First-principles data

formula, case, theory, shortest Mo-Br distance (center to ligand) [Å], longest Mo-Br distance (center to ligand) [Å], shortest Mo-C distance (center to ligand) [Å], longest Mo-C distance (center to ligand) [Å], Br-Mo-Br angle [degrees], smallest Br-Mo-C angle [degrees]
gaseous MoBr2(CO)3⁻, "doublet, anion of: dibromotricarbonylmolybdenum", ωB97X-D3(BJ), 2.549, 2.564, 1.925, 1.976, 97, 87